Simulation summary

C10H8CdN2O2S2 (P21/c) | r²SCAN+rVV10 | one-dimensional rms displacement of N atoms at 298 K: 0.129 Å | one-dimensional rms displacement of H atoms at 298 K: 0.209 Å | one-dimensional rms displacement of Cd atoms at 298 K: 0.143 Å | one-dimensional rms displacement of C atoms at 298 K: 0.146 Å | one-dimensional rms displacement of O atoms at 298 K: 0.142 Å | one-dimensional rms displacement of S atoms at 298 K: 0.145 Å
Sr3Ta6Si4O26 (P-62m), holes | r²SCAN + SOC (remark: The holes are so heavy that they may hop rather than move in bands, which the calculation assumes) | maximum PF/τ at 300 K: 7.3 ×10¹⁰ W/(m K² s) | maximum PF/τ at 600 K: 6.4 ×10¹⁰ W/(m K² s) | maximum PF/τ at 900 K: 7.2 ×10¹⁰ W/(m K² s)